First-principles data

SevenNet-0 (machine-learned potential) predicts that a neutral vacant nitrogen site (VN) in trigonal Zr6NO (P-31c) (32-atom supercell, elemental reference states) has a formation energy of 3.95 eV. MACE-MPA-0 (machine-learned potential) gives a neutral vacant nitrogen site (VN) (next to 2 Ge and 2 Si) in monoclinic HfGe2Si3N8 (C2/m) (56-atom supercell, elemental reference states) a formation energy of 2.69 eV. PBEsol predicts that a neutral native zirconium interstitial (Zr_i) in trigonal Zr2S3 (P-31c) (supercell of 40 atoms, under zirconium-rich conditions) has a formation energy of -1.28 eV. PBEsol predicts that a neutral cadmium-on-tellurium antisite defect (CdTe) in tetragonal HgCd2STe2 (I-4m2) (30-atom supercell, elemental reference states) has a formation energy of 2.11 eV. r²SCAN predicts that a neutral vacant magnesium site (VMg) in tetragonal Al3MgSr (I-4m2) (45-atom supercell, elemental reference states) has a formation energy of 1.15 eV. PBEsol predicts that a neutral Cl interstitial in Cs4ClI3 (Cmmm) (32-atom cell, from the pure elements) has a formation energy of 0.25 eV. HSE06 gives a neutral vacant tellurium site (VTe) (site 2 of 3) in monoclinic Zn8S3Se2Te3 (Pm) (32-atom supercell, elemental reference states) (remark: doubtful: it includes the strain energy of another functional's geometry) a formation energy of 2.86 eV. TM gives a neutral vacant tin site (VSn) (10-fold site) in tetragonal Sn2YMg (I-42m) (32-atom supercell, elemental reference states) (remark: doubtful: it includes the strain energy of another functional's geometry) a formation energy of 2.52 eV. r²SCAN gives a neutral In vacancy in MgSc2In (Pmmm) (32-atom cell, from the pure elements) a formation energy of 2.72 eV. r2SCAN+SOC predicts that a neutral vacant selenium site (VSe) (6-fold site) in monoclinic Ge7SSe2Te4 (Cm) (42-atom supercell, elemental reference states) (remark: doubtful: it includes the strain energy of another functional's geometry) has a formation energy of 2.64 eV. BEEF-vdW gives a neutral Cd vacancy (site 2 of 3) in MgCd5Te6 (P-4m2) (24-atom cell, from the pure elements) a formation energy of 2.60 eV. r²SCAN predicts that a neutral native vanadium interstitial in trigonal TlGeVCl6 (P312) (27-atom supercell, elemental reference states) has a formation energy of -1.71 eV. r2SCAN+D3(BJ)+SOC gives a neutral antimony-on-aluminum antisite defect (SbAl) (site 2 of 3) in rhombohedral Al5GaSb6 (R3) (48-atom supercell, elemental reference states) (remark: doubtful: it includes the strain energy of another functional's geometry) a formation energy of 1.87 eV. mBEEF predicts that a neutral indium-on-gallium antisite defect (InGa) (site 3 of 6) in triclinic Ga6In2P3As5 (P1) (32-atom supercell, elemental reference states) (remark: doubtful: it includes the strain energy of another functional's geometry) has a formation energy of 0.39 eV. r²SCAN predicts that a neutral vacant nitrogen site (VN) in rhombohedral AuMn2N (R-3m) (28-atom supercell, elemental reference states) has a formation energy of 1.21 eV. rVV10 gives a neutral vacant platinum site (VPt) (site 3 of 3) in trigonal Pt3SnSSe7 (P3m1) (48-atom supercell, elemental reference states) a formation energy of 2.92 eV. PBEsol gives a neutral strontium-on-calcium antisite defect (SrCa) (site 2 of 3) in monoclinic Ag6Ca5Sr (P2/m) (24-atom supercell, elemental reference states) a formation energy of 0.14 eV. HSE06 gives a neutral vacant titanium site (VTi) (next to 6 N) in trigonal W4Ti2CN5 (P3m1) (48-atom supercell, elemental reference states) (remark: doubtful: it includes the strain energy of another functional's geometry) a formation energy of 3.11 eV. PBEsol+D3(BJ) gives a neutral vacant carbon site (VC) (site 6 of 6) in monoclinic C6NH6Br3 (P2_1/m) (32-atom supercell, elemental reference states) (remark: doubtful: it includes the strain energy of another functional's geometry) a formation energy of 3.68 eV. LDA predicts that a neutral vacant cobalt site (VCo) (next to 4 Al and 4 Ti) in tetragonal AlCo3Ti2 (P4/mmm) (24-atom supercell, elemental reference states) (remark: doubtful: it includes the strain energy of another functional's geometry) has a formation energy of 1.71 eV. PET-OMat-S (machine-learned potential) predicts that a neutral rhodium-on-palladium antisite defect (RhPd) in tetragonal In4Pd2Rh (I4/mmm) (28-atom supercell, elemental reference states) has a formation energy of 0.11 eV. PET-OMat-S (machine-learned potential) gives a neutral vacant zinc site (VZn) (site 1 of 4) in trigonal Zn8Ti3Zr (P3m1) (36-atom supercell, elemental reference states) a formation energy of 1.33 eV. HSE06 gives neutral lithium in an interstitial position (Li_i) in monoclinic Al6N2P3As (Cm) (36-atom supercell, elemental reference states) (remark: doubtful: it includes the strain energy of another functional's geometry) a formation energy of 0.65 eV. LDA predicts that neutral oxygen in an interstitial position (O_i) in triclinic Al5InAs6 (P1) (36-atom supercell, elemental reference states) (remark: doubtful: it includes the strain energy of another functional's geometry) has a formation energy of -2.20 eV. r²SCAN predicts that a neutral vacant strontium site (VSr) in tetragonal Cu3SrO4 (P4/mmm) (32-atom supercell, elemental reference states) (remark: doubtful) has a formation energy of 6.66 eV. PBEsol gives a neutral copper-on-uranium antisite defect (CuU) in cubic Cu5U (F-43m) (supercell of 24 atoms, under uranium-rich conditions) a formation energy of -0.47 eV. PBEsol gives a neutral vacant rhodium site (VRh) in cubic RhSm (Pm-3m) (supercell of 32 atoms, under samarium-rich conditions) a formation energy of -0.33 eV. r²SCAN predicts that a neutral vacant gallium site (VGa) in tetragonal Ga2CuRh2MnTi2 (P-4m2) (32-atom supercell, elemental reference states) has a formation energy of 3.55 eV. r²SCAN predicts that neutral hydrogen in an interstitial position (H_i) in orthorhombic Bi2La3Te (Immm) (30-atom supercell, elemental reference states) has a formation energy of 0.14 eV. r2SCAN+D3(BJ)-ATM predicts that a neutral vacant tin site (VSn) (5-fold site) in tetragonal Sn3Pd4SrBa2 (P-4m2) (30-atom supercell, elemental reference states) (remark: doubtful: it includes the strain energy of another functional's geometry) has a formation energy of 2.58 eV. r²SCAN predicts that a neutral Ga vacancy (site 3 of 8) in Ga8P3As4Sb (Pm) (32-atom cell, from the pure elements) (remark: doubtful) has a formation energy of 3.06 eV. PBEsol gives neutral hydrogen in an interstitial position (H_i) in rhombohedral WTa3 (R-3m) (supercell of 32 atoms, under tungsten-rich conditions) a formation energy of -0.30 eV.